Calculated properties

At the DFT-r2SCAN level, the 197Au Mössbauer effect in tetragonal Y2Rh2Au (P4/mbm, No. 127) shows a quadrupole splitting (Au) of 3.74 mm/s, a field gradient Vzz (Au) of 35.2 ×10²¹ V/m² and a field gradient's asymmetry (Au) of 0.00. According to DFT-r2SCAN, CdGeAsP (Cc) has a hole polaron mass of 0.18 m_e. At the DFT-r2SCAN level, the 197Au Mössbauer effect in monoclinic La4IrAu2 (C2/m, No. 12) shows a quadrupole splitting (Au) of 2.85 mm/s, a field gradient Vzz (Au) of 25.6 ×10²¹ V/m² and a field gradient's asymmetry (Au) of 0.54. According to r²SCAN+U shifted to the HSE06 gap, tetragonal LaCe2O4I (P4/mmm, No. 123) has a refractive index at 589 nm (across c) of 2.14 and a refractive index at 589 nm (along c) of 2.01. At the DFT-r2SCAN level, amorphous silica with a TaTi metal gate (remark: a learned potential made the glass; the effective work function missed its lab check) shows a unrelaxed work of separation of 2.878 J/m². At the r²SCAN with spin–orbit coupling level, orthorhombic CuNiGeS4 (Imma, No. 74) shows a magnetic anisotropy constant of 0.038 MJ/m³ and a magnetic anisotropy energy of 0.028 meV per magnetic atom. According to DFT-r2SCAN, tetragonal Zr4FeIr (I422, No. 97) has a mean spins by Hirshfeld partitioning (Fe) of 1.55 μB. At the r²SCAN+rVV10 level, the cubic lead titanate (110)/rhombohedral aluminum fluoride (10-14) interface shows an interface dipole of -4.20 eV. At the PBE0 level, N on O's site next to Sr on La's site in rhombohedral LaAlO3 (R-3c) shows a transition level above valence band (+3/+2) of 1.06 eV and a transition level above valence band (-1/-2) of 2.57 eV. At the DFT-HSE06 level, valence-band holes in hexagonal SrGa12O19 (strontium hexagallate) (P6_3/mmc, No. 194) shows a Seebeck coefficient at 600 K (doping 1e+18 per cm³) of 745 μV/K, a Seebeck coefficient at 600 K (doping 1e+19 per cm³) of 547 μV/K, a Seebeck coefficient at 600 K (doping 1e+20 per cm³) of 351 μV/K and a Seebeck coefficient at 600 K (doping 1e+21 per cm³) of 162 μV/K. At the HSE06 with spin–orbit coupling level, tetragonal Ca3BN3 (P4/mmm, No. 123) shows a undoped Seebeck coefficient (600 K) of -340 μV/K. At the r²SCAN+U level, Rb3Co2F7 (I4/mmm) shows a Neel temperature of 75 K, a mean field temperature of 140 K, a Curie Weiss temperature of -144 K, a magnon bandwidth of 24 meV and a fastest magnon speed of 9.8 km/s. At the r²SCAN with spin–orbit coupling level, tetragonal CrFeNi6 (P4/mmm, No. 123) shows an orbital moments (spins along c, Cr) of -0.001 μB, an orbital moments (spins along c, Fe) of 0.048 μB, an orbital moments (spins along a, Cr) of -0.005 μB and an orbital moments (spins along a, Fe) of 0.048 μB. According to r²SCAN with spin–orbit coupling, La3Fe7B2 (R-3m) has a magnetic anisotropy constant of -0.92 MJ/m³ and a magnetic anisotropy energy of -0.15 meV per magnetic atom. At the DFT-r2SCAN level, alpha-samarium(III) sulfide shows a formation energy of -2.4 eV per atom. As measured, Sm2S3 (phase not stated) has a formation enthalpy of -1058 kJ/mol (298.15 K). According to DFT-r2SCAN, orthorhombic Mg6PtSn2 (Immm, No. 71) has a field gradient Vzz (Pt) of 8.90 ×10²¹ V/m² and a field gradient's asymmetry (Pt) of 0.03. According to DFT-r2SCAN, the 193Ir Mössbauer effect in rhombohedral LaCoIr2Al4 (R-3m, No. 166) has a quadrupole splitting (Ir) of -0.09 mm/s. According to r²SCAN+rVV10, monoclinic K3IrCl7 (Cm, No. 8) has a distance to the next valence band of its spin of 0.13 eV. At the r²SCAN with spin–orbit coupling level, orthorhombic TaFeCoPt (Pmmm, No. 47) shows an orbital moments (spins along b, Co) of 0.002 μB, an orbital moments (spins along a, Fe) of 0.049 μB and an orbital moments (spins along a, Co) of 0.018 μB. According to r²SCAN with HSE06's shift, amorphous Ge32As13Te55 (remark: a learned potential made the glass; this method failed a lab check: Tauc gap, between like materials) has a calculated Tauc gap of 0.554 eV. At the r²SCAN with HSE06 band edges level, a Ti interstitial (Ti_i) in monoclinic zirconium dioxide (P2_1/c, No. 14) (under the most favorable growth conditions for the defect) shows a formation energy with Fermi level in mid gap of -0.67 eV. According to r²SCAN with spin–orbit coupling, hexagonal Y2Fe3Al (P6_3/mmc, No. 194) has a magnetic anisotropy constant of 0.39 MJ/m³ and a magnetic anisotropy energy of 0.084 meV per magnetic atom. According to r²SCAN+rVV10, orthorhombic Sr4PS2 (Cmcm, No. 63) has a formation energy of -1.8 eV per atom. At the DFT-r2SCAN level, tetragonal Zr4CoAu (P4/mcc, No. 124) shows a field gradient Vzz (Au) of -1.89 ×10²¹ V/m², a field gradient's asymmetry (Au) of 0.00, a quadrupole coupling size (Au) of 25.1 MHz and a highest NQR line (Au) of 12.5 MHz.